Calculations on Zr substituting for Sc (site 2 of 2) in YScAlN3 (space group P1) (1 in 4) with SevenNet-l3i5+D3(BJ) (machine-learned potential) yield a substitution energy of 0.52 eV.
Calculations on an Au substitutional on Pd (Au_Pd) in PtPdSi (space group I-4m2) (substituted fraction x = 1/8) with PET-OMat-S (machine-learned potential) (remark: doubtful) yield a substitution energy of 1.33 eV.
With SevenNet-l3i5 (machine-learned potential), we obtain for Mg substituting for Ti in ScTiN2 (space group Pmmn) (1 in 8) a substitution energy of 1.72 eV.
Calculations on an As substitutional on Ge (As_Ge) (next to 1 Ge and 3 Si) in ordered Ge0.75Si0.25 (space group P6_3mc) (1-in-24 doping, with -1.6% equibiaxial strain parallel to (0001)) with SCAN (remark: doubtful: it includes the strain energy of another functional's geometry) yield a substitution energy of 0.62 eV.
Calculations on Pd substituting for Ni in Fe3Co2Ni (space group P4/mmm) (1 in 4) with GGA-PBE yield a substitution energy of 0.12 eV.
With PET-OMat-S (machine-learned potential), we obtain for a Te substitutional on As (Te_As) (site 5 of 6) in Ga5Al2PAs6 (space group Cm) (substituted fraction x = 1/18) a substitution energy of 0.45 eV.
With PET-OMat-S (machine-learned potential), we obtain for an As substitutional on Se (As_Se) in a sheet of SiSSe (substituted fraction x = 1/12) a substitution energy of 1.52 eV.
With r²SCAN, we obtain for a Bi substitutional on Pb (Bi_Pb) in PbSn2SSe2 (space group P3m1) (substituted fraction x = 1/4) a substitution energy of 1.27 eV.
With GGA-PBEsol, we obtain for Sn substituting for Sb in Al3As2Sb (space group Imm2) (1 in 5) a substitution energy of 1.23 eV.
With LDA, we obtain for Sb substituting for Te (site 2 of 3) in TiPtSTe3 (space group Pm) (1 in 12) (remark: doubtful: it includes the strain energy of another functional's geometry) a substitution energy of 0.27 eV.
Calculations on an As substitutional on Se (As_Se) in rock salt strontium monoselenide (substituted fraction x = 1/16) with LDA yield a substitution energy of 3.08 eV.
Calculations on a N substitutional on O (N_O) (site 4 of 4) in ordered Mg0.25Zn0.75O (space group P3m1) (substituted fraction x = 1/16) with MACE-MPA-0 (machine-learned potential) yield a substitution energy of 4.45 eV.
With PET-OMAD-S (machine-learned potential), we obtain for a Ga substitutional on Cd (Ga_Cd) (next to 6 Se) in Cd3SSe2 (space group P-3m1) (substituted fraction x = 1/12) a substitution energy of 0.15 eV.
With PBEsol+D3(BJ), we obtain for Ag substituting for Na in rock-salt NaF (space group Fm-3m) (1 in 16) a substitution energy of 4.15 eV.
With MACE-MPA-0 (machine-learned potential), we obtain for a Bi substitutional on Te (Bi_Te) in ordered W0.5Mo0.5SeTe (space group P-6m2) (substituted fraction x = 1/8) (remark: doubtful: it includes the strain energy of another functional's geometry) a substitution energy of 1.03 eV.
Calculations on a Ga substitutional on Si (Ga_Si) (next to 3 Hf and 6 Rh) in Hf3Rh3Si2Ge (space group P3) (substituted fraction x = 1/6) with PET-OMAD-S (machine-learned potential) yield a substitution energy of 0.72 eV.
With LDA, we obtain for a W substitutional on Ta (W_Ta) in Ta2NbGe6 (space group C222) (substituted fraction x = 1/8) (remark: doubtful: it includes the strain energy of another functional's geometry) a substitution energy of 1.05 eV.
Calculations on Ca substituting for La in LaBC (space group I4mm) (1 in 8) with r²SCAN yield a substitution energy of 1.63 eV.
With GGA-PBEsol, we obtain for a Li substitutional on Zn (Li_Zn) in Mg4CdZnO6 (space group P-3m1) (substituted fraction x = 1/4) a substitution energy of 0.42 eV.
With WC, we obtain for a Pd substitutional on Pt (Pd_Pt) in pyrite-type platinum diarsenide (substituted fraction x = 1/8) (remark: doubtful: it includes the strain energy of another functional's geometry) a substitution energy of 0.58 eV.
With GGA-PBE, we obtain for a Bi substitutional on Sb (Bi_Sb) in iron triantimonide (space group Im-3) (substituted fraction x = 1/24) a substitution energy of 0.37 eV.
Calculations on Cd substituting for Tl in LiPd2Tl (space group I4/mmm) (1 in 8) with MACE-MPA-0 (machine-learned potential) yield a substitution energy of -0.24 eV.
Calculations on a S substitutional on N (S_N) (next to 3 Hf and 3 Zr) in Hf2Zr2CN3 (space group R3m) (substituted fraction x = 1/12) with GGA-PBE yield a substitution energy of 2.44 eV.
Calculations on an In substitutional on Ga (In_Ga) in ordered Sc0.8Ga0.2N (space group R-3m) (substituted fraction x = 1/4) with MACE-MPA-0 (machine-learned potential) yield a substitution energy of 0.91 eV.
Calculations on a Ge substitutional on Al (Ge_Al) (next to 6 Al, 2 Cu, 2 Mo and 2 Ta) in TaMoCuAl5 (space group P4/mmm) (substituted fraction x = 1/20) with revTPSS (remark: doubtful: it includes the strain energy of another functional's geometry) yield a substitution energy of -0.26 eV.
Calculations on Hf substituting for Y in YAuGe (space group Cmc21) (1 in 8) with r²SCAN+SOC (remark: doubtful: it includes the strain energy of another functional's geometry) yield a substitution energy of 2.08 eV.
With LAK, we obtain for Ni substituting for Fe in BaFe2Al9 (space group P6/mmm) (1 in 4) (remark: doubtful: it includes the strain energy of another functional's geometry) a substitution energy of -1.82 eV.
Calculations on a Se substitutional on Te (Se_Te) (next to 3 Mo) in ordered W0.5Mo0.5Te2 (space group P-6m2) (substituted fraction x = 1/16) with LDA (remark: doubtful: it includes the strain energy of another functional's geometry) yield a substitution energy of -0.62 eV.
With vdW-DF-C09, we obtain for a Zr substitutional on Nb (Zr_Nb) in AlB2-type niobium diboride (substituted fraction x = 1/8) (remark: doubtful: it includes the strain energy of another functional's geometry) a substitution energy of -0.94 eV.
Calculations on a Si substitutional on Al (Si_Al) in ordered InGa0.5Al0.5O3 (space group P-6m2) (substituted fraction x = 1/4) with PET-OMat-S (machine-learned potential) yield a substitution energy of 1.72 eV.
Calculations on a Ta substitutional on W (Ta_W) in ordered W0.5Mo0.5Se1.5Te0.5 (space group P3m1) (substituted fraction x = 1/4) with PBE+D3(BJ) yield a substitution energy of -0.54 eV.
Calculations on As substituting for N (site 3 of 3) in Ti3CN2 (space group P-1) (1 in 12) with GGA-PBEsol (remark: doubtful: two programs disagree under PBEsol) yield a substitution energy of 5.24 eV.